DFT results

When a Si vacancy with added H near the interface of SiO2 on the polar faces of 4H-SiC (3.2 Å inside 4H-SiC from interface 1, SiO2/4H-SiC on the (0001) Si face) is calculated with HISS (remark: one site in one model; the defect moves or rebonds away from this site; the same calculation in HSE06 missed its lab check), the E(+1/-1) − EV in terms of the 4H-SiC valence band edge is 1.59 eV.
We ran DFT-r2SCAN on interstitial hydrogen near the 4H-SiC(0001)/Al2O3 interface (3.7 Å into the amorphous Al2O3 from interface 1, the Si face, (0001), of 4H-SiC against Al2O3, bonded to 1 O at charge +1, bonded to 2 Al at charge -1) (remark: one site in one model; its depth differs with its charge; the same calculation in HSE06 missed its lab check) and found that its E(+1/-1) − EV in terms of the 4H-SiC valence band edge is 1.76 eV.